Simulation summary

r2SCAN+SOC run on RuRh₃ (space group Pm3̄m) finished: D(E) averaged from about 0.2 eV below to about 0.2 eV above EF = 1.144 states/eV per atom, average vF = 5.106 10⁵ m/s
HISS+SOC run on Li₄CuNBr₂(100) slab (space group Immm), film 5.5 angstroms in thickness finished: calculated band gap = 0.58 eV
r²SCAN run on ZrNiAuAl, (10-10) film, about 11 Å thick finished: D(E) averaged from about 0.2 eV below to about 0.2 eV above EF = 0.592 states/eV per atom
r2SCAN+D3(BJ) run on Mg₂Ga₂S₂Se₃, chlorine replacing sulfur (ClS) in a sheet, dopant: Cl, 12.5% (remark: doubtful) finished: cell spin magnetic moment = 0.000 Bohr magnetons, largest local spin magnetic moment μ_spin = 0.000 Bohr magnetons
rVV10 run on TiMoSe3Te (space group P3m1), As substituting for Se (site 2 of 3), 1 in 12 finished: substitutional energy = 1.18 eV
r2SCAN+rVV10 run on CuNiO₂(100) slab (space group C2/m), film 7.2 angstroms in thickness (remark: doubtful) finished: electron affinity χ = 4.49 eV
r2SCAN-L run on Ru₃Pd₂Ni₃Ge₈ (space group Pm), neutral ruthenium self-interstitial (Ruᵢ), pure-element reservoirs, 32-atom supercell (remark: doubtful: it includes the strain energy of another functional's geometry) finished: E_f = 2.97 eV
rVV10 run on La₂IrRhAu (space group Pm) (remark: doubtful: it includes the strain energy of another functional's geometry) finished: La₂Rh₂Au–La₂Ir₂Au mixing energy (Cmmm endmembers as reference) = -2.360 meV/atom
PET-OMat-S+D3(BJ) (machine-learned potential) run on ordered GaSe₀.₃₇₅S₀.₆₂₅ (space group P3m1), neutral sulfur vacancy (VS) (site 3 of 5), pure-element reservoirs, 48-atom supercell finished: E_f = 3.20 eV
HSEsol run on MgNiO3 (space group Pnma), (100) surface, 5.1 Å film (remark: doubtful: this k-mesh is coarse for a metal) finished: electron affinity χ = 5.77 eV
LDA run on NpSe (space group Fm-3m), (110) surface, 8.0 Å film finished: D(E) averaged from about 0.2 eV below to about 0.2 eV above EF = 4.307 states/eV per atom, spin polarisation near the Fermi level = 90.67 %, largest local spin magnetic moment μ_spin = 3.816 Bohr magnetons
DD-r2SCANH run on CdZn3S2Se2 (space group P-4m2), neutral Cd interstitial, 32-atom cell finished: calculated HOMO-LUMO energy gap ΔEHL = 1.423 eV
MACE-MPA-0 (machine-learned potential) run on Ba₂CoN₂ (space group C2/m) finished: mean atomic volume = 21.6 Å³/atom
HSE06 run on Li₂MgI₄ (space group Cmmm) finished: calculated largest spacing between adjacent energy levels near the Fermi level = 4.414 eV, calculated HOMO-LUMO energy gap ΔEHL = 4.414 eV
BLYP run on CuTi₄InSe₈ (space group I4̄m2) finished: D(E) averaged from about 0.4 eV below to about 0.4 eV above EF = 0.593 states/eV per atom, spin polarisation near the Fermi level = 56.99 %, largest local spin magnetic moment μ_spin = 0.792 Bohr magnetons
HSEsol run on Hf₂NiCu₃Ga₂(112̄0) slab (space group P3m1), film 4.1 angstroms in thickness finished: calculated band gap = 0.00 eV